Simulation summary

DFT (r2SCAN) predicts that a substitutional Mg impurity at the vanadium site in A15 V3Ir in Pm-3n (1 of 24 replaced) has an a of 4.766 Å, a ⟨dNN⟩ (dopant site, 14-fold coordination) of 2.792 Å and a ΔV_atom/V_atom of 0.636 %.

r2SCAN+D3(BJ) predicts that Sb2Se2Te in R-3m has an a of 4.114 Å and a lattice parameter c of 29.49 Å. In experiments on it, a = 4.105 Å (tetradymite type).

TM gives RuRh2Al3 in P4/mmm a near-Fermi-level density of states (DOS, window half-width ≈ 0.4 eV) of 0.300 states/eV per atom.

OFR2 predicts that the (1 0 0) LaPtGe3 surface in P2/m (thickness t = 12.7 Å) has a near-Fermi-level density of states (DOS, window half-width ≈ 0.2 eV) of 0.418 states/eV per atom.

DFT-PBEsol predicts that a substitutional B impurity at the C site (site 3 of 3) in Zr8C4O3 in C2/m (1 of 8 replaced) has a near-Fermi-level density of states (DOS, window half-width ≈ 0.4 eV) of 0.333 states/eV per atom.

MACE-MPA-0 (machine-learned potential) gives Z-phase TaCrN an elastic modulus C44 of 108.1 GPa, a ν (Hill average) of 0.301, an aggregate compressional wave velocity VP of 5.931 km s⁻¹, a transverse elastic wave velocity in the polycrystal of 3.162 km s⁻¹ and a Debye characteristic temperature from elastic data of 470.7 K.

DFT (r2SCAN) predicts that a substitutional Ge impurity at the In site in LaInAl in P31m (1 of 9 replaced) has a near-Fermi-level density of states (DOS, window half-width ≈ 0.4 eV) of 0.546 states/eV per atom.

DFT-PBEsol predicts that the (1 0 0) YCo2P2 surface in P4/nmm (thickness t = 7.7 Å) has a computed energy band gap of 0.00 eV.

DFT-PBEsol predicts that a substitutional Ca impurity at the La site in La2Ru3Fe in R-3m (1 of 8 replaced) has a near-Fermi-level density of states (DOS, window half-width ≈ 0.4 eV) of 1.164 states/eV per atom, a near-EF spin polarization of -20.89 %, a net spin magnetization integrated over the cell of 9.574 Bohr magnetons and a largest atomic spin magnetic moment of 2.396 Bohr magnetons.

MACE-MPA-0 (machine-learned potential) gives a substitutional Ga impurity at the Pt site in platinum ditelluride (PtTe2) in C2/m (1 of 12 replaced) (remark: doubtful: it includes the strain energy of another functional's geometry) a substitution energy E_sub of 0.66 eV.

M06-SX gives a neutral Al-on-Ga antisite defect (site 3 of 4) in Ga2AlPSb2 in P1 (cell size N_atoms = 36) a computed largest energy gap near the Fermi level of 0.997 eV and a computed HOMO-LUMO gap of 0.997 eV.

hybrid DFT (HSE06) gives P substituting for N in Hf3GaN2 in P63/mmc (1 in 16) a near-Fermi-level density of states (DOS, window half-width ≈ 0.4 eV) of 0.291 states/eV per atom.

hybrid DFT (HSE06) predicts that a substitutional S impurity at the Te site (site 2 of 5) in Hg7Se2Te5 in P1 (1 of 10 replaced) has a computed HOMO-LUMO gap of 0.000 eV.

hybrid DFT (HSE06) predicts that Hf3Si in I-4 has a near-Fermi-level density of states (DOS, window half-width ≈ 0.4 eV) of 0.639 states/eV per atom.

DFT (r2SCAN) predicts that the (1 0 0) Ca2HfO4 surface in Pbam (thickness t = 5.7 Å) has a CBM depth below vacuum of 2.94 eV.

DFT-PBEsol predicts that a substitutional Na impurity at the La site in rhombohedral perovskite lanthanum aluminate (1 of 8 replaced) has an a of 5.336 Å, a lattice parameter c of 13.04 Å, a ⟨dNN⟩ (dopant site, 12-fold coordination) of 2.726 Å and a ΔV_atom/V_atom of -0.737 %.

BEEF-vdW gives the (1 0 0) Hf4RhPd surface in Cmmm (thickness t = 9.2 Å) a near-Fermi-level density of states (DOS, window half-width ≈ 0.2 eV) of 0.809 states/eV per atom.

DFT-PBEsol predicts that Pd2Sn4Sb in R-3m has a near-Fermi-level density of states (DOS, window half-width ≈ 0.4 eV) of 0.447 states/eV per atom.

hybrid DFT (HSE06) gives the (1 0 0) Ba2UCuO6 surface in I4/m (thickness t = 11.4 Å) a net magnetization of 0.10 μ_B/atom.

DFT (LDA) predicts that HfTiTa2Se8 in P-1 has a computed energy band gap of 0.00 eV.

optPBE-vdW gives the (001) surface of TlFeBr3 in Pnma (7.5 Å film) (remark: doubtful: it includes the strain energy of another functional's geometry) a specific surface energy of 0.23 J/m^2.

TM predicts that Zr2Pd2Cu2GaAl in P-4m2 (remark: doubtful: it includes the strain energy of another functional's geometry) has a ΔHf of -0.56 eV atom⁻¹.

rVV10 gives a substitutional Zn impurity at the Ta site in tantalum disulfide (TaS2) in R-3m (Zn doping level: 25%) a near-Fermi-level density of states (DOS, window half-width ≈ 0.4 eV) of 0.601 states/eV per atom.

DFT-PBEsol predicts that a neutral Rh-on-Al antisite (8-fold site) in Rh3CoAl4 in P4/mmm (32-atom cell) has a near-Fermi-level density of states (DOS, window half-width ≈ 0.4 eV) of 0.440 states/eV per atom, a near-EF spin polarization of 2.74 %, a net spin magnetization integrated over the cell of 0.708 Bohr magnetons and a largest atomic spin magnetic moment of 0.217 Bohr magnetons.